rev-vdW-DF2 run on NbCl5 adsorbed on bare Ru(0001), coverage 0.99 per nm², intact finished: shortest Nb_ads–Ru_surf bond distance = 2.48 Å